GaSc3O, slab model of the (110) surface, ≈13-Å-thick layer with the outermost Sc substituted by In, indices in the ordered crystal's lattice basis
functional: DFT (r2SCAN)
calculated band gap: 0.0 eV

trigonal Ga6RhIr2 (space group #164)
functional: DFT-PBEsol
density of states within about 0.4 eV of the Fermi level: 0.419 states/eV per atom

cubic Ga2Ti3N (space group #213), N-site C (C_N), sublattice concentration 1/4
functional: DFT-PBEsol
density of states within about 0.4 eV of the Fermi level: 0.730 states/eV per atom

YbPt2B (space group P6222), (11-20) surface, 6.2 Å film
functional: DFT (r2SCAN)
work function: 3.9 eV

Co2Pt2Ni3 (space group R-3m), (11-20) surface, 5.2 Å film
functional: r²SCAN+rVV10
remark: doubtful: it includes the strain energy of another functional's geometry
surface energy: 2.4 J/m2

monoclinic AlInTe3 (space group #14)
functional: DFT (r2SCAN)
calculated band gap: 1.1 eV

Ni2PTe2 (space group P63/mmc), Pt substituting for Ni, 1 in 12
functional: r²SCAN-L
density of states within about 0.4 eV of the Fermi level: 0.555 states/eV per atom

MgInBi (space group Pnma), (010) surface, 10.0 Å film
functional: WC
remark: doubtful: it includes the strain energy of another functional's geometry
surface energy: 0.5 J/m2

orthorhombic YB2C (space group #55)
functional: MS-PBEl
density of states within about 0.4 eV of the Fermi level: 0.195 states/eV per atom

Heusler HfNi2Al (space group Fm-3m), (110) surface, 6.4 Å film
functional: DFT-PBEsol
work function: 4.0 eV

tetragonal Rh2PtS4 (space group #141), neutral Xe in an interstitial position (Xe_i), 28-atom supercell
functional: SCAN
density of states within about 0.4 eV of the Fermi level: 0.359 states/eV per atom

InGa2Te2Se (space group Cm), sheet, 1 layer
functional: HSE06+D3
cleavage energy: 0.2 J/m2

YRu2GeSi, (100) film, about 8 Å thick, with Ni for the outermost Ru
functional: DFT-PBEsol
mean distance to the nearest neighbour: 2.397 Å
height between the outermost atoms: 6.325 Å
distance from a replaced site to the nearest atom of the rest of the film: 2.221 Å

rhombohedral MoRaF6 (space group #166)
functional: TASK
largest spin moment on one atom: 1.850 μB

cubic PdCo4Zr (space group #216), neutral Zr on the Pd site (Zr_Pd), relative to the pure elements, supercell of 24 atoms
functional: r²SCAN+rVV10
formation energy: -0.7 eV

hexagonal ZnMn4N3 (space group #194), N-site O (O_N) (site 1 of 2), 16.7% O doping
functional: DFT (LDA)
density of states within about 0.4 eV of the Fermi level: 0.623 states/eV per atom
spin polarisation near the Fermi level: 8.83 %
net spin moment of the cell: 24.46 μB
largest spin moment on one atom: 3.687 μB

trigonal Al3AgNiPt (space group #156)
functional: hybrid DFT (HSE06)
density of states within about 0.4 eV of the Fermi level: 0.267 states/eV per atom

trigonal Al3Cu2PdZr3 (space group #157), neutral Cu on the Al site (Cu_Al), relative to the pure elements, supercell of 27 atoms
functional: DFT (r2SCAN)
formation energy: 1.3 eV

cubic AlCuAgSc (space group #216)
functional: hybrid DFT (HSE06)
density of states within about 0.4 eV of the Fermi level: 0.301 states/eV per atom

monoclinic Mg8O2AsS5 (space group #9), pair in the middle configuration
functional: AM05
remark: doubtful
calculated widest gap near the Fermi level: 1.498 eV

hexagonal Al3NP2 (space group #186), neutral Al on the P site (Al_P) (site 2 of 2), relative to the pure elements, supercell of 48 atoms
functional: AM05
remark: doubtful: it includes the strain energy of another functional's geometry
formation energy: 3.5 eV

(010)-oriented monoclinic MnIr2Te6 surface (space group #12), 5.9 Å thick layer
functional: DFT-PBEsol
work function: 4.8 eV

Ag2CdSiSe2Te2 (space group Fmm2), (110) surface, 9.1 Å film
functional: DFT-PBEsol
electron affinity: 4.4 eV

monoclinic SnZrS4 (space group #12), ultrathin sheet, 1L
functional: r²SCAN+rVV10
electron affinity: 5.3 eV

GeAs2Te4 (space group R-3m), In substituting for Te (3-fold site), 1 in 16
functional: DFT (LDA)
calculated gap between filled and empty levels: 0.000 eV

trigonal Bi4InSe7 (space group #164)
functional: r²SCAN+D3(BJ)
lattice constant a: 4.149 Å
lattice constant c: 22.81 Å

triclinic Sn3Ge3Si8 (space group #1), neutral interstitial Sn (Sn_i), relative to the pure elements, supercell of 42 atoms
functional: vdW-DF-cx
remark: doubtful: it includes the strain energy of another functional's geometry
formation energy: 2.7 eV

monoclinic SnWS4 (space group #8), ultrathin sheet, 1L
functional: r²SCAN+rVV10
cleavage energy: 0.3 J/m2

(001)-oriented orthorhombic In2PdCa surface (space group #63), 11.6 Å thick layer
functional: vdW-DF2
calculated band gap: 0.0 eV

cubic RuTi3 (space group #225)
functional: DFT (r2SCAN)
formation energy: -0.4 eV/atom

monoclinic BaSiP2O8 (space group #12), O-site Br (Br_O) (4-fold site), sublattice concentration 1/24
functional: DFT (r2SCAN)
remark: doubtful: two programs disagree under PBEsol
substitution energy: 5.2 eV

(10-10)-oriented rhombohedral sodium azide surface (space group #166), 10.5 Å thick layer
functional: HSE03
calculated band gap: 2.4 eV